Simulation summary

Sn2SrSe3 in Pmc2_1, No. 26 | r2SCAN+rVV10 | theoretical energy band gap 0.5 eV
Rb2C6O4Br2·2H2O in P2_1/c, No. 14 | r2SCAN+rVV10 | O 2p orbital occupancy per atom 4.8 | occupied O 2p band centre relative to the VBM -4.06 eV | Br 4p orbital occupancy per atom 5.0 | occupied Br 4p band centre relative to the VBM -2.87 eV
VSrK2B5O12 in P2_1, No. 4 | DFT-r2SCAN | avg. Bader charge (K) 0.88 e | avg. Bader charge (Sr) 1.68 e | avg. Bader charge (V) 2.23 e | avg. Bader charge (B) 2.43 e | avg. Bader charge (O) -1.49 e
Na3PaNp2Te6 in C2/m | r2SCAN+rVV10 | net spin moment 0.8 μB/atom